ωB97M-V//ωB97X-D3(BJ) gives the gas-phase reaction CH<sub>3</sub>Br⁻ (weakly bound complex) → CH<sub>3</sub> + Br⁻ (remark: not checked against measurements) a dissociation energy at 0 K of 0.13 eV. ωB97M-V//ωB97X-D3(BJ) predicts that the gas-phase dissociation TeHMe⁻ (in loosely held pieces) → TeMe + H⁻ (remark: not checked against measurements; the ion is at best metastable) has a dissociation energy at 0 K of 1.77 eV. ωB97M-V//ωB97X-D3(BJ) gives the gas-phase dissociation 4-ClC6H4NH2⁺ → C6H4Cl⁺ (SMILES Clc1cc[c]cc1) + NH2 (parent molecule: 4-chloroaniline) (remark: not checked against measurements) a dissociation energy at 0 K of 5.29 eV. ωB97M-V//ωB97X-D3(BJ) predicts that the fragmentation of gaseous MoOClBr⁺ to MoOBr⁺ and a neutral Cl atom (remark: not checked against measurements) has a dissociation energy at 0 K of 3.35 eV. ωB97M-V//ωB97X-D3(BJ) gives the gas-phase dissociation InMe2(OtBu)⁻ → InMe2⁻ + OtBu (remark: not checked against measurements) a dissociation energy at 0 K of 2.76 eV. ωB97M-V//ωB97X-D3(BJ) gives LaCl<sub>3</sub>(OH<sub>2</sub>)⁻(g) → LaCl<sub>2</sub>(OH<sub>2</sub>)⁻(g) + Cl(g) (remark: not checked against measurements) a dissociation energy at 0 K of 5.44 eV. ωB97M-V//ωB97X-D3(BJ) gives the gas-phase dissociation GeMe3(iPr)⁺ → GeMe2(iPr) + CH3⁺ (remark: not checked against measurements) a dissociation energy at 0 K of 5.00 eV. ωB97M-V//ωB97X-D3(BJ) predicts that cleavage of the free Si(NiPr<sub>2</sub>) cation into Si⁺ and a neutral NiPr<sub>2</sub> fragment (remark: not checked against measurements) has a dissociation energy at 0 K of 6.11 eV. ωB97M-V//ωB97X-D3(BJ) gives the dissociation of In(NCO)<sub>3</sub>⁺ into In(NCO)<sub>2</sub>⁺ and NCO in the gas phase (remark: not checked against measurements) a dissociation energy at 0 K of 1.17 eV. ωB97M-V//ωB97X-D3(BJ) predicts that the gas-phase dissociation MoO2Cl(OMe)⁺ → MoO2(OMe)⁺ + Cl (remark: not checked against measurements) has a dissociation energy at 0 K of 2.16 eV. ωB97M-V//ωB97X-D3(BJ) predicts that the dissociation of MoO<sub>2</sub>H⁻ into MoO<sub>2</sub> and H⁻ in the gas phase (remark: not checked against measurements) has a dissociation energy at 0 K of 4.60 eV. ωB97M-V//ωB97X-D3(BJ) gives the gas-phase dissociation GeMe3(SiCl3)⁻ → GeMe3⁻ + SiCl3 (remark: not checked against measurements) a dissociation energy at 0 K of 2.62 eV. ωB97M-V//ωB97X-D3(BJ) predicts that the gas-phase dissociation HfCl3(dmp)⁺ → HfCl2(dmp)⁺ + Cl (dmp: 3-dimethylaminopropyl) (remark: not checked against measurements) has a dissociation energy at 0 K of 2.56 eV. ωB97M-V//ωB97X-D3(BJ) gives the gas-phase dissociation [(LiI)2]⁺ (rearranged) → LiI⁺ + LiI (remark: not checked against measurements) a dissociation energy at 0 K of 1.70 eV. ωB97M-V//ωB97X-D3(BJ) predicts that the gas-phase dissociation InCl3(PH3)⁺ (in loosely held pieces) → InCl3⁺ + PH3 (remark: not checked against measurements; DFT may falsely share the charge between the ion's pieces) has a dissociation energy at 0 K of 2.02 eV. ωB97M-V//ωB97X-D3(BJ) predicts that the gas-phase dissociation SiH2(OMe2)⁻ (in loosely held pieces) → SiH2⁻ + Me2O (remark: not checked against measurements) has a dissociation energy at 0 K of 0.22 eV. ωB97M-V//ωB97X-D3(BJ) gives the gas-phase dissociation CrO2Cl2⁺ (rearranged) → CrO2Cl⁺ + Cl (remark: not checked against measurements; unsure, as CCSD(T) disagrees; the double hybrid and the other functionals disagree) a dissociation energy at 0 K of 2.35 eV. ωB97M-V//ωB97X-D3(BJ) predicts that the gas-phase dissociation SnH2(NHMe2)⁻ (in loosely held pieces) → SnH(NHMe2) + H⁻ (remark: not checked against measurements) has a dissociation energy at 0 K of 2.44 eV. ωB97M-V//ωB97X-D3(BJ) predicts that the gas-phase reaction CH<sub>2</sub>FCHF⁻ (weakly bound complex) → CH<sub>2</sub>FCF + H⁻ (parent molecule: 1,2-difluoroethyl radical) (remark: not checked against measurements) has a dissociation energy at 0 K of 5.09 eV. ωB97M-V//ωB97X-D3(BJ) predicts that the gas-phase dissociation RhCp(C2H4)2⁺ → RhCp(C2H4)⁺ + C2H4 (remark: not checked against measurements) has a dissociation energy at 0 K of 1.40 eV. ωB97M-V//ωB97X-D3(BJ) gives the gas-phase dissociation SnMe3(OiPr)⁺ → SnMe2(OiPr) + CH3⁺ (remark: not checked against measurements) a dissociation energy at 0 K of 4.28 eV. ωB97M-V//ωB97X-D3(BJ) predicts that the gas-phase dissociation dmp⁺ (rearranged) → (CH3)2NCH2CHCH2 + H⁺ (parent molecule: 3-dimethylaminopropyl radical) (remark: not checked against measurements) has a dissociation energy at 0 K of 9.92 eV. ωB97M-V//ωB97X-D3(BJ) predicts that the gas-phase dissociation Rh(iPr-amd)(CO)2⁺ → Rh(CO)2 + iPr-amd⁺ (rearranged) (iPr-amd: N,N'-diisopropylacetamidinato) (remark: not checked against measurements) has a dissociation energy at 0 K of 2.43 eV. ωB97M-V//ωB97X-D3(BJ) gives the gas-phase dissociation GeCl2(NHMe2)⁻ (in loosely held pieces) → GeCl(NHMe2) + Cl⁻ (remark: not checked against measurements) a dissociation energy at 0 K of 1.28 eV. ωB97M-V//ωB97X-D3(BJ) gives the fragmentation pathway [TaF<sub>3</sub>Cl<sub>2</sub>]⁺ → TaF<sub>3</sub>Cl + [Cl]⁺ (gas phase) (remark: not checked against measurements) a dissociation energy at 0 K of 6.15 eV. ωB97M-V//ωB97X-D3(BJ) gives TeOCl⁻(g) → TeCl⁻(g) + O(g) (remark: not checked against measurements; a ground state's spin is unsure) a dissociation energy at 0 K of 3.39 eV. ωB97M-V//ωB97X-D3(BJ) predicts that the gas-phase dissociation InH(OEt)⁺ → InH + OEt⁺ (rearranged) (remark: not checked against measurements) has a dissociation energy at 0 K of 1.27 eV. ωB97M-V//ωB97X-D3(BJ) predicts that the gas-phase dissociation SiF3(OCH2CF3)⁻ → SiF2(OCH2CF3)⁻ + F (remark: not checked against measurements; the ion is at best metastable) has a dissociation energy at 0 K of 4.10 eV. ωB97M-V//ωB97X-D3(BJ) gives the gas-phase dissociation WEtCl5⁻ → WEtCl4⁻ + Cl (remark: not checked against measurements; far from the other functionals) a dissociation energy at 0 K of 2.66 eV. ωB97M-V//ωB97X-D3(BJ) predicts that the gas-phase dissociation SiF3(OiPr)⁻ → SiF3 + OiPr⁻ (remark: not checked against measurements; the ion is at best metastable; a dipole-bound anion wouldn't show in this basis) has a dissociation energy at 0 K of 3.05 eV. ωB97M-V//ωB97X-D3(BJ) gives formation of the SiH<sub>3</sub>⁻ fragment ion from gas-phase Y(SiH<sub>3</sub>)Cl<sub>2</sub>⁻ by neutral loss of YCl<sub>2</sub> (remark: not checked against measurements) a dissociation energy at 0 K of 2.58 eV. ωB97M-V//ωB97X-D3(BJ) predicts that the gas-phase dissociation ZnH(OH)⁺ → ZnH⁺ + OH (remark: not checked against measurements) has a dissociation energy at 0 K of 1.55 eV.